DFT results

| Crystal | Theory | Remark | Thermochemical onset at 0 K [eV] |
|---|---|---|---|
| gas-phase ion-pair formation e⁻ + VH(OEt)3 → V(OEt)3⁺ + H⁻ + e⁻ | ωB97M-V//ωB97X-D3(BJ) | not checked against measurements | 7.95 |